{"formula": "(111)-oriented fcc Cu/fcc Ir bimetallic interface", "case": "listed from the bottom up, coherent, strained by up to 3.8%, close-packed rows parallel", "xc": "DFT-r2SCAN", "remark": "this method missed its lab check; an idealized interface", "work of adhesion (between the lower Cu and the upper Ir) [J/m²]": 3.80}
{"formula": "clean W(110)", "case": "bis(ethylcyclopentadienyl)ruthenium adsorbed on a full inhibitor layer of 3-hexyne (bound by hexyne → C6H9* + ½ H2; 3.4 per nm²), less one molecule per cell,, A = 1.48 nm² per cell", "xc": "r2SCAN+rVV10", "remark": "not checked against measurements", "molecular adsorption energy (negative if bound) [eV]": -0.89}
{"formula": "pseudomorphic Zr/Mg(0001)", "xc": "DFT-PBEsol", "remark": "the same calculation in r2SCAN+rVV10 missed its lab check on wetting", "energy per atom to add monolayer 1 from the unstrained bulk metal (negative if it wets) [eV]": 0.78, "energy per atom to add monolayer 2 from the unstrained bulk metal [eV]": -0.15, "energy per atom to add monolayer 3 from the unstrained bulk metal [eV]": 0.01, "change in surface energy from the first monolayer, against the bulk metal [J/m²]": 1.43, "binding energy per atom of the first monolayer against free atoms (positive if bound) [eV]": 6.01, "energy per atom to bury the first monolayer under the substrate's top layer [eV]": -0.46}
{"formula": "the (30-34)[1-210] symmetric tilt grain boundary in hcp Ti", "xc": "LDA + Landauer transport", "remark": "the same calculation in r2SCAN missed its lab check; its magnetic state is unsure", "specific resistance of one spin channel alone (spin up) [fΩ m²]": 4.90, "specific resistance of one spin channel alone (spin down) [fΩ m²]": 4.90}